Computed values

Compound & Symmetry & Case & Theory & Remark & Substitution energy [eV] \\
\hline
Pd2AuAl & P4/mmm & Li substituting for Pd, 1 in 16 & PET-MAD-S 1.6 (machine-learned potential) & - & 0.2 \\
anti-CdI2-type Ti2O & P-3m1 & P substituting for O, 1 in 9 & GGA-PBEsol & - & 4.8 \\
monoclinic V$_{3}$Mo$_{3}$B$_{4}$ & C2, no. 5 & titanium dopant on a vanadium site ($\mathrm{Ti_{V}}$) (6-fold site), 1 of 9 replaced & r²SCAN & - & -0.3 \\
orthorhombic In$_{2}$Ga$_{4}$AlSb$_{7}$ & Imm2, no. 44 & tellurium dopant on an antimony site ($\mathrm{Te_{Sb}}$) (next to 1 Ga and 3 In), 1 of 14 replaced & r²SCAN & doubtful & 0.2 \\
tetragonal Mg$_{2}$TaPd$_{9}$ & P4/mmm, no. 123 & cadmium dopant on a magnesium site ($\mathrm{Cd_{Mg}}$), 1 of 8 replaced & SevenNet-0 (machine-learned potential) & - & 0.9 \\
monoclinic In$_{5}$GaPSb$_{5}$ & Cm, no. 8 & germanium dopant on an indium site ($\mathrm{Ge_{In}}$) (site 1 of 5), 1 of 15 replaced & r2SCAN+rVV10+SOC & doubtful: it includes the strain energy of another functional's geometry & 1.1 \\
tetragonal Zr$_{4}$NbAu$_{3}$ & P4/mmm, no. 123 & scandium dopant on a niobium site ($\mathrm{Sc_{Nb}}$), 1 of 4 replaced & HSE & doubtful: it relaxed to a cell whose proportions differ from the given one's by over 8% & -0.1 \\
stannite copper cadmium tin selenide & - & scandium dopant on a copper site ($\mathrm{Sc_{Cu}}$), 1 of 10 replaced & optPBE-vdW & doubtful: it includes the strain energy of another functional's geometry & -2.0 \\
trigonal TiTa$_{5}$Al$_{2}$C$_{4}$ & P$\bar{3}$m1, no. 164 & scandium dopant on a tantalum site ($\mathrm{Sc_{Ta}}$) (site 2 of 3), 1 of 20 replaced & MACE-MPA-0 (machine-learned potential) & - & -0.1 \\
rhombohedral InAl$_{4}$P$_{3}$Sb$_{2}$ & R3m, no. 160 & gallium dopant on an indium site ($\mathrm{Ga_{In}}$), 1 of 4 replaced & HSE & - & -0.2 \\
HfTi2N & Cmmm & Pb substituting for Ti, 1 in 18 & HSE & - & 3.5 \\
Cr3Si-type Mo$_{3}$Sn & - & scandium dopant on a molybdenum site ($\mathrm{Sc_{Mo}}$), 1 of 24 replaced & GGA-PBEsol & - & -0.8 \\
triclinic Ti$_{5}$Co$_{2}$ & P$\bar{1}$, no. 2 & tantalum dopant on a titanium site ($\mathrm{Ta_{Ti}}$) (12-fold site), 1 of 20 replaced & HSE & - & 0.5 \\
Ti3AlC & R-3m & Cl substituting for C, 1 in 7 & GGA-PBEsol & - & 2.3 \\
orthorhombic Rb$_{2}$Cu$_{2}$STe & Amm2, no. 38 & antimony dopant on a sulfur site ($\mathrm{Sb_{S}}$), 1 of 6 replaced & r2SCAN+D3(BJ)-ATM & - & 2.6 \\
Cu3Sn & P63/mmc & Mo substituting for Sn, 1 in 6 & PET-OMat-S (machine-learned potential) & - & 2.0 \\
Ca2MgSe3 & Immm & P substituting for Se (site 2 of 2), 1 in 15 & HSE & doubtful: it includes the strain energy of another functional's geometry & 3.5 \\
hexagonal molybdenum dinitride & P$\bar{6}$m2, no. 187 & selenium dopant on a nitrogen site ($\mathrm{Se_{N}}$), 1 of 36 replaced & r²SCAN & - & 5.1 \\
tetragonal yttrium fluoroselenide & P4/nmm, no. 129 & chlorine dopant on a fluorine site ($\mathrm{Cl_{F}}$), 1 of 16 replaced & DFT-LDA & doubtful: it includes the strain energy of another functional's geometry & 3.4 \\
monoclinic Pb$_{4}$Cd$_{2}$Se$_{3}$Te$_{3}$ & Cm, no. 8 & gallium dopant on a lead site ($\mathrm{Ga_{Pb}}$) (site 2 of 4), 1 of 12 replaced & GGA-PBEsol & - & 0.7 \\
tetragonal PtAg$_{3}$ & I4/mmm, no. 139 & gold dopant on a silver site ($\mathrm{Au_{Ag}}$) (site 1 of 2), 1 of 24 replaced & GGA-PBEsol & - & -0.1 \\
Fe13Ge3 & Pm-3m & Li substituting for Fe (site 2 of 4), 1 in 26 & r²SCAN & - & 1.4 \\
hexagonal Nb$_{2}$WAlC$_{2}$ & P6$_{3}$mc, no. 186 & iron dopant on an aluminum site ($\mathrm{Fe_{Al}}$), 1 of 8 replaced & GGA-PBEsol & doubtful & 1.2 \\
ilmenite-type zinc metasilicate & - & selenium dopant on a zinc site ($\mathrm{Se_{Zn}}$), 1 of 8 replaced & SCAN+rVV10 & doubtful: it includes the strain energy of another functional's geometry & 6.0 \\
monoclinic arsenic trioxide & C2, no. 5 & lead dopant on an arsenic site ($\mathrm{Pb_{As}}$), 1 of 12 replaced & r2SCAN+D3(BJ) & - & 1.5 \\
spinel zinc gallate & Fd$\bar{3}$m, no. 227 & iridium dopant on a zinc site ($\mathrm{Ir_{Zn}}$), 1 of 4 replaced & HSE & doubtful: it includes the strain energy of another functional's geometry & 5.6 \\
Sr2CoPdN & P4/mmm & Hf substituting for Sr, 1 in 12 & SevenNet-l3i5 (machine-learned potential) & - & -0.6 \\
monoclinic BaMnGa$_{2}$Ge & P2/m, no. 10 & indium dopant on a gallium site ($\mathrm{In_{Ga}}$), 1 of 12 replaced & GGA-PBEsol & - & 0.5 \\
monoclinic CsPbAs & Cm, no. 8 & rubidium dopant on a cesium site ($\mathrm{Rb_{Cs}}$), 1 of 12 replaced & MACE-MPA-0 (machine-learned potential) & - & 0.1 \\
cubic Au$_{3}$NbTe$_{4}$ & P$\bar{4}$3m, no. 215 & magnesium dopant on a gold site ($\mathrm{Mg_{Au}}$), 1 of 12 replaced & GGA-PBEsol & - & -0.2 \\
rock-salt cadmium oxide & - & sulfur dopant on an oxygen site ($\mathrm{S_{O}}$), 1 of 16 replaced & BLYP & doubtful: it includes the strain energy of another functional's geometry & 2.0 \\
D03 Fe$_{3}$Ga & - & nickel dopant on a gallium site ($\mathrm{Ni_{Ga}}$), 1 of 8 replaced & r²SCAN & - & 0.0 \\